First-principles data

With optB88-vdW//rev-vdW-DF2, we obtain for cyclo[CH2CH2CH2CH2CH2CH2] adsorbed on Si-terminated C49-TiSi2(021) (axes a < c < b) (remark: the same calculation in rev-vdW-DF2 missed its lab check) an adsorption energy, with more negative values meaning stronger binding of -0.51 eV and a formation energy with CH4(g) and H2(g) as reference states of 3.32 eV.